DFT results

Sc₃Ir₂Zn [P4/mmm, tetragonal], lattice parameters set to Sc₃Co₂Zn values
functional: GGA-PBEsol
compression modulus: 181 GPa

Ca₄CdPb₂ [R3̄m, rhombohedral]
functional: N12
compression modulus: 30 GPa

Lu3Si7 [Cmmm]
functional: MACE-MPA-0 (machine-learned potential)
compression modulus: 113 GPa

RbGaBiH [P3m1, trigonal]
functional: optB88-vdW
compression modulus: 23 GPa

Sr₆CSeCl₆ [P4/mmm, tetragonal]
functional: GAM
compression modulus: 32 GPa

Sc5Ir6Al [Immm]
functional: r²SCAN
compression modulus: 190 GPa

MgCdSe₂ [P4̄m2, tetragonal]
functional: HSE
compression modulus: 49 GPa

ZrCo₃ [Pm3̄m, cubic]
functional: GGA-PBEsol
compression modulus: 194 GPa

LiBaTeF [P4/nmm, tetragonal]
functional: PET-MAD-S 1.6+D3(BJ) (machine-learned potential)
compression modulus: 40 GPa

Pb2CdSnS4 [R3m]
functional: PET-MAD-S 1.6 (machine-learned potential)
compression modulus: 60 GPa

Sc4Ag2HgAl [R-3m]
functional: HSE
compression modulus: 85 GPa

AgCu₂GaSe₄ [I4̄2m, tetragonal]
functional: PET-OMat-S (machine-learned potential)
compression modulus: 59 GPa

Sr₂SnSb₂ [Cmc2₁, orthorhombic]
functional: MACE-MPA-0 (machine-learned potential)
compression modulus: 30 GPa

MnFePdNi₅ [P4/mmm, tetragonal]
functional: PET-OMat-S (machine-learned potential)
compression modulus: 134 GPa

Zr₃NbC₂N₂ [R3̄m, rhombohedral]
functional: PET-MAD-S 1.6 (machine-learned potential)
compression modulus: 230 GPa

CrRuIr₂ [P4/mmm, tetragonal], lattice parameters set to NbRuIr₂ values
functional: MACE-MPA-0 (machine-learned potential)
compression modulus: 191 GPa

Ti3TaCo4Al4 [Pmm2]
functional: EAM (force field)
remark: doubtful: it relaxed to a cell whose proportions differ from the given one's by over 8%
compression modulus: 136 GPa

Sc₂InSe [R3m, rhombohedral]
functional: PET-OMAD-S (machine-learned potential)
compression modulus: 72 GPa

Y₂BiS [Fd3̄m, cubic]
functional: PET-OMat-S (machine-learned potential)
compression modulus: 64 GPa

Zn₅SeTe₄ [I4̄m2, tetragonal]
functional: SevenNet-l3i5 (machine-learned potential)
compression modulus: 48 GPa

AgSnBi [P4̄3m, cubic]
functional: GGA-PBEsol
compression modulus: 66 GPa

Co3Pd5 [P4/mmm]
functional: MEAM (force field)
compression modulus: 260 GPa

UAg₂Si₂ [I4/mmm, tetragonal]
functional: GGA-PBEsol
compression modulus: 124 GPa

Ni5CuAl4 [P4/mmm]
functional: r²SCAN
compression modulus: 180 GPa